Computed values

formula & space group & case & theory & remark & result \\
\hline
tetragonal Mo3B2 (molybdenum boride) & P4/mbm & substitutional S on the B site, 1 in every 12 substituted & r2SCAN meta-GGA & - & average DOS within approximately ±0.4 eV of the Fermi level 0.532 states/eV per atom \\
θ-MnN & I4/mmm & substitutional Cr on the Mn site, 1 in every 16 substituted & r2SCAN meta-GGA & - & average DOS within approximately ±0.4 eV of the Fermi level 0.306 states/eV per atom; electron spin polarization in an energy window around EF -2.47 %; cell spin magnetic moment 0.661 μ_B; maximum atom-resolved spin moment 3.499 μ_B \\
orthorhombic Sc6Zn5Si (scandium zinc silicide) & Cmmm & - & BEEF-vdW & - & average DOS within approximately ±0.4 eV of the Fermi level 0.753 states/eV per atom \\
cubic intermetallic TiAgCuGa & F-43m & - & DFT (PBEsol) & - & average DOS within approximately ±0.4 eV of the Fermi level 0.562 states/eV per atom \\
trigonal Ag2V3S6Se & P31m & neutral Se antisite on the Ag site, 36-atom simulation cell & r2SCAN+SOC & doubtful: the cells may differ in a second way, such as a distortion that only some of them made, so their differences needn't come from the stated change & average DOS within approximately ±0.4 eV of the Fermi level 0.482 states/eV per atom \\
Ca4Ag3Bi & R-3m & - & r2SCAN meta-GGA & - & average DOS within approximately ±0.4 eV of the Fermi level 0.515 states/eV per atom \\
Ba3AlO5 & I4/mcm & Y substituting for Ba (10-fold site), 1 in 24 & r2SCAN+SOC & - & average DOS within approximately ±0.4 eV of the Fermi level 0.772 states/eV per atom \\
tetragonal intermetallic Y2IrPd3Ga4 & P-4m2 & neutral Ga monovacancy (site 3 of 3), 30-atom simulation cell & DFT (PBEsol) & - & average DOS within approximately ±0.4 eV of the Fermi level 0.543 states/eV per atom \\
tetragonal intermetallic SrMgPd2Ga & I-4m2 & substitutional Zn on the Ga site, 1 in every 5 substituted & r2SCAN meta-GGA & - & average DOS within approximately ±0.4 eV of the Fermi level 0.424 states/eV per atom \\
BaNiRuGe2 & I-4m2 & Fe substituting for Ru, 1 in 5 & r2SCAN-L & - & average DOS within approximately ±0.4 eV of the Fermi level 0.423 states/eV per atom \\
cubic intermetallic V6IrAl & Pm-3 & neutral vanadium monovacancy, 32-atom simulation cell & LAK & - & average DOS within approximately ±0.4 eV of the Fermi level 0.859 states/eV per atom \\
orthorhombic intermetallic In3La2YGa3 & Amm2 & - & SCAN & - & average DOS within approximately ±0.4 eV of the Fermi level 0.532 states/eV per atom \\
Y2FeZnC & P4/mmm & Cu substituting for Fe, 1 in 6 & HSE06 hybrid DFT & - & average DOS within approximately ±0.4 eV of the Fermi level 0.363 states/eV per atom \\
triclinic intermetallic Zn2InMg & P-1 & - & HSE06 hybrid DFT & - & average DOS within approximately ±0.4 eV of the Fermi level 0.289 states/eV per atom \\
trigonal Ta3Nb4C2N5 & P3m1 & substitutional Si on the C site (site 1 of 2), 16.7% Si doping & HSE06 hybrid DFT & - & average DOS within approximately ±0.4 eV of the Fermi level 0.318 states/eV per atom \\
Y2Ni4ZnAs3 & C222 & Au substituting for Ni (site 2 of 3), 1 in 12 & DFT-LDA & - & average DOS within approximately ±0.4 eV of the Fermi level 0.524 states/eV per atom \\
SrCa2Ga2 & P4/mbm & neutral Ca-on-Sr antisite, 30-atom cell & HSE06 hybrid DFT & - & average DOS within approximately ±0.4 eV of the Fermi level 0.574 states/eV per atom \\
hexagonal Fe3Al2Si (iron aluminum silicide) & P63/mmc & - & HISS & - & average DOS within approximately ±0.4 eV of the Fermi level 0.282 states/eV per atom; electron spin polarization in an energy window around EF -19.34 %; maximum atom-resolved spin moment 2.518 μ_B \\
trigonal intermetallic Zr2In9 & P-3 & - & HSE06 hybrid DFT & - & average DOS within approximately ±0.4 eV of the Fermi level 0.371 states/eV per atom \\
tetragonal intermetallic NbMo5Pt2 & P-4m2 & substitutional Zn on the Pt site, 1 in every 8 substituted & HSE06 hybrid DFT & - & average DOS within approximately ±0.4 eV of the Fermi level 0.705 states/eV per atom \\
Ta2WMoSe8 & P1 & neutral Mo-on-Se antisite (site 7 of 8), 24-atom cell & rVV10 & - & average DOS within approximately ±0.4 eV of the Fermi level 0.393 states/eV per atom \\
rhombohedral Sc3InO (scandium indium oxide) & R-3m & substitutional S on the O site, 1 in every 7 substituted & HSE06 hybrid DFT & - & average DOS within approximately ±0.4 eV of the Fermi level 0.576 states/eV per atom \\
Zr3Pd2Zn & P4mm & In substituting for Pd (13-fold site), 1 in 8 & HSE06 hybrid DFT & - & average DOS within approximately ±0.4 eV of the Fermi level 0.521 states/eV per atom \\
trigonal PtNi3Si5 (platinum nickel silicide) & P3m1 & substitutional Ga on the Si site (site 5 of 5), 1 in every 20 substituted & HSE06 hybrid DFT & - & average DOS within approximately ±0.4 eV of the Fermi level 0.230 states/eV per atom \\